DFT results

Compound	Theory	Remark	Activation barrier from the adsorbed reactant [eV]
CHCHCHCHC* → CHCHCH* + CHC* step on the Si-terminated PtSi(011) surface, indexed with b < a < c	rev-vdW-DF2	this method missed its lab check; the surface itself rearranges	1.64
CHCCHCHC* fragmentation step giving CCHCHC* + CH* on a θ-CuAl$_{2}$(001) slab terminated by Al	RPBE//rev-vdW-DF2	the surface itself rearranges	1.75
elementary step cyclo[C(C(C)(CH$_{3}$))CHCHC(CO)CHCH]* -> cyclo[C(C(C)(CH$_{2}$))CHCHC(CO)CHCH]* + H* on the Ru(10$\bar{1}$1) surface	optB88-vdW//rev-vdW-DF2	the same calculation in rev-vdW-DF2 missed its lab check	0.85
the reaction IrCl(CO)* → IrCl* + CO* on Al/Ir-terminated IrAl(110)	RPBE//rev-vdW-DF2	-	1.13
the reaction MoOCl2* → MoCl2* + O* on Mo(111)	rev-vdW-DF2	this method missed its lab check	0.66
the reaction Al(CH3)2Cl2* → Al(CH3)Cl2* + CH3* on Al/Ni-terminated NiAl(110)	RPBE//rev-vdW-DF2	an earlier saddle may be higher; only an estimate, as no saddle converged	0.86
surface reaction MoNCl$_{2}$(ads) → MoCl$_{2}$(ads) + N(ads) on the Mo/N termination of β-Mo$_{2}$N(001)	RPBE//rev-vdW-DF2	the saddle has no imaginary mode on a rigid slab; an earlier saddle may be higher	1.40
the reaction CH2CHCHC* → CHCHCHC* + H* on Rh(111)	r2SCAN+rVV10//rev-vdW-DF2	the same calculation in rev-vdW-DF2 missed its lab check; the slab's lower magnetic state isn't used	0.59